Simulation summary

crystal & symmetry & theory & result \\
\hline
monoclinic RhNiY$_{4}$ & C2/c, #15 & DFT (r2SCAN) & average atomic basin volume of yttrium from Bader analysis 20.9 Å3; average atomic basin volume of nickel from Bader analysis 27.8 Å3; average atomic basin volume of rhodium from Bader analysis 38.3 Å3 \\
tetragonal Ni$_{2}$LaSi$_{2}$N & I4/mmm, #139 & DFT (r2SCAN) & plasma energy 4.31 eV; √⟨v_F²⟩ 4.59 ×10⁵ m/s; ρ$_{0λ}$ product 12.6 ×10⁻¹⁶ Ω m²; smallest principal plasma frequency 3.08 eV; plasma frequency along the direction where it is highest 4.81 eV; electrical resistivity times electron mean free path (ρ·λ) for transport along the best axis 10.4 ×10⁻¹⁶ Ω m² \\
tetragonal PtK$_{3}$H$_{5}$ & P4/mbm, #127 & DFT (r2SCAN) & shortest Pt–H bond length 1.65 angstrom; shortest K–H bond length 2.69 angstrom \\
HfFeRhAl & F-43m & DFT (r2SCAN) & electron band mass 0.93 m0 \\
monoclinic Ce$_{5}$SrP$_{6}$ & C2/m, #12 & r2SCAN+rVV10 & Sr 4d contribution to N(E$_{F}$) in states per eV per Sr atom 0.10; Ce 5d contribution to N(E$_{F}$) in states per eV per Ce atom 0.12; Ce 4f contribution to N(E$_{F}$) in states per eV per Ce atom 3.38; P 3p contribution to N(E$_{F}$) in states per eV per P atom 0.030 \\
rhombohedral NaB$_{6}$C$_{6}$N$_{12}$H$_{30}$I & R$\bar{3}$, #148 & r2SCAN+rVV10 & electron band mass 1.50 m0 \\
rhombohedral Mn$_{3}$AcRa$_{4}$O$_{12}$ & R$\bar{3}$m, #166 & r2SCAN+U & Mn 3d orbital occupancy per atom 4.8; mean energy of the filled manganese 3d states measured from the Fermi level -3.46 eV; Ac 6d orbital occupancy per atom 1.3; mean energy of the filled actinium 6d states measured from the Fermi level -2.62 eV; Ac 5f orbital occupancy per atom 0.6; mean energy of the filled actinium 5f states measured from the Fermi level -2.04 eV \\
monoclinic SnPb$_{2}$S$_{2}$Cl$_{2}$ & C2/m, #12 & r2SCAN+rVV10 & computed energy gap 1.4 eV \\
Ca2CoIrO6 & P21/c & r2SCAN+U & Co 3d orbital occupancy per atom 7.1; occupied Co 3d band center relative to the valence band maximum -2.94 eV; Ir 5d orbital occupancy per atom 6.1; occupied Ir 5d band center relative to the valence band maximum -5.03 eV; O 2p orbital occupancy per atom 5.1; occupied O 2p band center relative to the valence band maximum -3.04 eV \\
Cs6WAs4 & P63mc & r2SCAN+rVV10 & average atomic basin volume of cesium from Bader analysis 40.5 Å3; average atomic basin volume of tungsten from Bader analysis 19.6 Å3; average atomic basin volume of arsenic from Bader analysis 43.0 Å3 \\
tetragonal Pd$_{3}$MgSc$_{4}$ & P4/mmm, #123 & DFT (r2SCAN) & shortest Sc–Pd bond length 2.86 angstrom; shortest Sc–Mg bond length 2.94 angstrom \\
tetragonal GaHfRu$_{2}$ & P4/mmm, #123 & DFT (r2SCAN) & Hf NQCC (absolute value) 184 MHz; highest zero-field quadrupole resonance frequency of the Hf nuclei 39.5 MHz; EFG V$_{zz}$ (Ga) 3.20 ×10²¹ V/m²; η of the EFG at Ga 0.00; Ga NQCC (absolute value) 13.2 MHz; highest zero-field quadrupole resonance frequency of the Ga nuclei 6.62 MHz \\